Task: estimate the N12 result for Ir4P3N5 [P1, No. 1] (remark: doubtful: the gap is so narrow that the bands may be inverted).
Answer: hole mass (harmonic mean over directions) 0.413 m_e

Q: What does r²SCAN+D3(BJ) give for a 2D slab of ordered BiOCl0.5Br0.5 [P4mm, No. 99] (2-layer) (remark: doubtful)?
A: The hole mass (harmonic mean over directions) is 1.083 m_e.

Task: estimate the r²SCAN+D3(BJ) result for a 2D slab of BaBi2O4 [R-3m, No. 166] (3-layer).
Answer: hole mass (harmonic mean over directions) 0.847 m_e

Q: What does GLLB-SC give for a 2D slab of LiH2N [C2/c, No. 15] (layer number N = 1)?
A: The hole mass (harmonic mean over directions) is 1.369 m_e.